compound & symmetry & system & functional & result \\
\hline
Sc$_3$GaO & Pm$\bar{3}$m & - & r2SCAN & length of lattice vector a 4.336 angstrom; crystal density 4.492 g/cm3; average nearest-neighbor distance 2.348 angstrom; d$_{min}$(Ga–any atom) 3.066 angstrom \\
MnFe$_3$Co$_3$ & Fmm2 & +2.4% uniaxial strain along [010] & MS-B86bl & mean density of states in a window of roughly ±0.2 eV centred on E$_F$ 0.652 states/eV per atom; near-E$_F$ spin polarization -29.32 %; max. atomic spin moment m$_s$ 2.983 Bohr magnetons \\